Computed values

formula	space group	case	functional	remark	result
HfNbO₄	Pc	-	MACE-MPA-0 (machine-learned potential)	-	lowest optical phonon frequency at Γ (imaginary shown as negative) 88.17 cm-1
silicon carbide (SiC)	P-6m2	-	GFN1-xTB (tight binding)	-	lowest optical phonon frequency at Γ (imaginary shown as negative) 13.32 cm-1
1T-SnSe2	P-3m1	+3.6% shear strain between [1-100] and [0001]	r²SCAN+D3(BJ)	-	lowest optical phonon frequency at Γ (imaginary shown as negative) 121.5 cm-1
ordered MgSe₀.₂₅Te₀.₇₅	P-4m2	-	MACE-MPA-0 (machine-learned potential)	-	lowest optical phonon frequency at Γ (imaginary shown as negative) 43.75 cm-1
Cu₂InGaO₄	P2/m	-	MACE-MPA-0 (machine-learned potential)	-	lowest optical phonon frequency at Γ (imaginary shown as negative) 78.85 cm-1
Ba2ZrSnO6	Fm-3m	+3.6% shear strain between [001] and [110]	r2SCAN	-	lowest optical phonon frequency at Γ (imaginary shown as negative) 69.47 cm-1; mean electronic dielectric constant ε∞ 4.279; directionally averaged long-wavelength refractive index 2.069
HfTi3O8	C2/m	-	PBE	-	lowest optical phonon frequency at Γ (imaginary shown as negative) -185.2 cm-1
Sr2HfTiO6	Pmm2	-	SevenNet-l3i5+D3(BJ) (machine-learned potential)	-	lowest optical phonon frequency at Γ (imaginary shown as negative) -132.7 cm-1
ordered MoS₁.₇₅Se₀.₂₅	Cm	-	MACE-MPA-0+D3(BJ) (machine-learned potential)	-	lowest optical phonon frequency at Γ (imaginary shown as negative) 25.10 cm-1
CsSnI₂Br	P4/mmm	-	LDA	-	lowest optical phonon frequency at Γ (imaginary shown as negative) -35.01 cm-1
SrBaZr₂O₆	Amm2	-	PBE	-	lowest optical phonon frequency at Γ (imaginary shown as negative) -25.77 cm-1; mean electronic dielectric constant ε∞ 4.714; directionally averaged long-wavelength refractive index 2.171
Bh CoPt	-	-	PET-OMat-S (machine-learned potential)	-	lowest optical phonon frequency at Γ (imaginary shown as negative) 140.4 cm-1
CaPbNb2O6	P4mm	-	SevenNet-l3i5 (machine-learned potential)	-	lowest optical phonon frequency at Γ (imaginary shown as negative) -85.59 cm-1
hcp Fe	P63/mmc	-	PET-OMAD-S (machine-learned potential)	-	lowest optical phonon frequency at Γ (imaginary shown as negative) 248.4 cm-1
CuC₂N₂Te₂	C2/m	-	LDA	-	lowest optical phonon frequency at Γ (imaginary shown as negative) -87.00 cm-1
trigonal Te	P3221	+0.8% uniaxial strain along [11-20]	PET-OMAD-S+D3(BJ) (machine-learned potential)	doubtful	lowest optical phonon frequency at Γ (imaginary shown as negative) 48.04 cm-1